HfTiMoAl (P4mm) / r2SCAN meta-GGA / perceptual lightness L* 79 / a* -2 / colour coordinate b* 0.00 / CIELAB chroma 2
Ca2IrPdAl4 (Amm2) / r2SCAN meta-GGA / perceptual lightness L* 76 / a* 7 / colour coordinate b* 10 / CIELAB chroma 12
LiRh (P-6m2) / r2SCAN meta-GGA / perceptual lightness L* 84 / a* 1 / colour coordinate b* -3 / CIELAB chroma 3
tetragonal Sc$_2$Ir$_3$PtSi$_4$ (P$\bar{4}$m2) / r2SCAN meta-GGA / perceptual lightness L* 74 / a* 5 / colour coordinate b* 5 / CIELAB chroma 7
CoNi2Sn4 (C2/m) / r2SCAN meta-GGA / perceptual lightness L* 76 / a* 2 / colour coordinate b* 3 / CIELAB chroma 4
hexagonal Y$_2$MnCo$_3$ (P6$_3$/mmc) / r2SCAN meta-GGA / perceptual lightness L* 80 / a* 0.00 / colour coordinate b* 1 / CIELAB chroma 1
Ca3Au4Al4 (Immm) / r2SCAN meta-GGA / perceptual lightness L* 78 / a* 3 / colour coordinate b* 6 / CIELAB chroma 7
monoclinic PtSbP (P2$_1$/c) / r2SCAN meta-GGA / perceptual lightness L* 78 / a* 0.00 / colour coordinate b* -1 / CIELAB chroma 1
Sc4GaCBi (Cmcm) / r2SCAN meta-GGA / perceptual lightness L* 71 / a* 3 / colour coordinate b* -3 / CIELAB chroma 4
Ti4AuSi4 (C2/m) / r2SCAN meta-GGA / perceptual lightness L* 76 / a* 0.00 / colour coordinate b* 7 / CIELAB chroma 7
monoclinic La$_6$IrPt$_5$ (C2/m) / r2SCAN meta-GGA / perceptual lightness L* 78 / a* 14 / colour coordinate b* 15 / CIELAB chroma 21
tetragonal Ba$_2$Zn$_4$InSi$_3$ (P$\bar{4}$m2) / r2SCAN meta-GGA / perceptual lightness L* 76 / a* 1 / colour coordinate b* -5 / CIELAB chroma 5
monoclinic Au$_2$InSnBi (C2/m) / r²SCAN+rVV10 / perceptual lightness L* 87 / a* 0.00 / colour coordinate b* 1 / CIELAB chroma 1
RuZn3 (I4/mmm) / r2SCAN meta-GGA / perceptual lightness L* 73 / a* 1 / colour coordinate b* 4 / CIELAB chroma 4
orthorhombic RhPt$_3$ (Cmmm) / r2SCAN meta-GGA / perceptual lightness L* 90 / a* 0.00 / colour coordinate b* 2 / CIELAB chroma 2
orthorhombic La$_2$AgAu (Pmc2$_1$) / r2SCAN meta-GGA / perceptual lightness L* 80 / a* 1 / colour coordinate b* 15 / CIELAB chroma 15
hexagonal LaHfAu$_2$Ga$_2$ (P$\bar{6}$m2) / r2SCAN meta-GGA / perceptual lightness L* 74 / a* 0.00 / colour coordinate b* 2 / CIELAB chroma 2
monoclinic Ag$_6$GaAl$_5$ (C2/m) / r2SCAN meta-GGA / perceptual lightness L* 89 / a* 1 / colour coordinate b* 1 / CIELAB chroma 1
cubic Sc$_2$Rh$_6$C (Fm$\bar{3}$m) / r2SCAN meta-GGA / perceptual lightness L* 78 / a* -4 / colour coordinate b* -2 / CIELAB chroma 4
tetragonal VFeZn (I4mm) / r2SCAN meta-GGA / perceptual lightness L* 79 / a* 0.00 / colour coordinate b* 2 / CIELAB chroma 2
Sc2ZrSnN (P4/mmm) / r2SCAN meta-GGA / perceptual lightness L* 70 / a* 12 / colour coordinate b* 5 / CIELAB chroma 13
rhombohedral Y$_4$Se$_2$S (R$\bar{3}$m) / r²SCAN+rVV10 / perceptual lightness L* 70 / a* 6 / colour coordinate b* 11 / CIELAB chroma 13
tetragonal Sc$_4$ZrPd (P4/mmm) / r2SCAN meta-GGA / perceptual lightness L* 76 / a* 3 / colour coordinate b* 6 / CIELAB chroma 7
tetragonal Ti$_2$AuAl (P4/mmm) / r2SCAN meta-GGA / perceptual lightness L* 74 / a* 4 / colour coordinate b* 2 / CIELAB chroma 5
rhombohedral Ni$_3$AgSi$_6$ (R$\bar{3}$m) / r2SCAN meta-GGA / perceptual lightness L* 76 / a* -2 / colour coordinate b* 3 / CIELAB chroma 4
cubic Sc$_6$Ga$_2$CN (Fm$\bar{3}$m) / r2SCAN meta-GGA / perceptual lightness L* 75 / a* 6 / colour coordinate b* -6 / CIELAB chroma 9
Cu2GeSeS2 (Imm2) / r2SCAN meta-GGA / perceptual lightness L* 60 / a* 3 / colour coordinate b* -2 / CIELAB chroma 3
La2CuAu (P21/m) / r2SCAN meta-GGA / perceptual lightness L* 81 / a* 1 / colour coordinate b* 17 / CIELAB chroma 17
Ba2Zn4Sn3Ge (P-4m2) / r2SCAN meta-GGA / perceptual lightness L* 79 / a* -2 / colour coordinate b* -2 / CIELAB chroma 3
cubic GdMgZn$_2$ (Fm$\bar{3}$m) / r2SCAN meta-GGA / perceptual lightness L* 79 / a* -2 / colour coordinate b* 6 / CIELAB chroma 6
tetragonal LaGa$_4$ (I4/mmm) / r2SCAN meta-GGA / perceptual lightness L* 84 / a* 0.00 / colour coordinate b* 1 / CIELAB chroma 1
hexagonal CaAuGa (P$\bar{6}$m2) / r2SCAN meta-GGA / perceptual lightness L* 81 / a* 14 / colour coordinate b* 3 / CIELAB chroma 14